{"formula": "RbRuF6", "sg": "R-3m", "case": "(11-20) surface, 3.9 Å film", "xc": "HSE06", "E_vac − E_VBM [eV]": 9.54}
{"formula": "orthorhombic V2O5", "sg": "Pmmn", "case": "(1 0 0)-oriented surface, 7.1 Å thick film", "xc": "PBEsol", "E_vac − E_VBM [eV]": 7.63}
{"formula": "tetragonal Ga2Te5", "sg": "I4/m", "case": "(1 0 1)-oriented surface, 20.6 Å thick film", "xc": "N12-SX", "E_vac − E_VBM [eV]": 5.35}
{"formula": "ordered Sc0.5Al0.5N", "case": "thin (001)-oriented layer, approx. thickness: 8 Å, orientation: {100} (parent cubic basis), substitution: Y for outermost Sc", "xc": "HSE12", "E_vac − E_VBM [eV]": 1.97}
{"formula": "TaGaOCl4", "case": "sheet", "xc": "PBEsol", "E_vac − E_VBM [eV]": 6.84}
{"formula": "monoclinic ordered Ge0.4Si0.6", "sg": "C2/c", "case": "(0 0 1)-oriented surface, 6.2 Å slab, dangling bonds saturated with H", "xc": "r2SCAN", "E_vac − E_VBM [eV]": 5.28}
{"formula": "monoclinic ordered Hf0.75Ti0.25SSe", "sg": "Cm", "case": "freestanding sheet, 2-layer slab", "xc": "rev-vdW-DF2", "E_vac − E_VBM [eV]": 5.81}
{"formula": "tetragonal K2NaNbO4", "sg": "I-4", "case": "(1 0 0)-oriented surface, 11.4 Å thick film", "xc": "vdW-DF2", "E_vac − E_VBM [eV]": 4.91}
{"formula": "trigonal ScAgSe2", "sg": "P-3m1", "case": "(10-10)-oriented surface, 13.4 Å thick film", "xc": "HSE06", "E_vac − E_VBM [eV]": 5.97}
{"formula": "Hf3TiS5Se3", "sg": "Cm", "case": "sheet, 1 layer", "xc": "rVV10", "E_vac − E_VBM [eV]": 5.95}
{"formula": "orthorhombic Sn2OFBr", "sg": "Cmme", "case": "(1 1 0)-oriented surface, 5.1 Å thick film", "xc": "PBEsol", "E_vac − E_VBM [eV]": 5.20}
{"formula": "rhombohedral KTaO3", "sg": "R-3", "case": "(10-11)-oriented surface, 13.6 Å thick film", "xc": "r2SCAN", "E_vac − E_VBM [eV]": 6.22}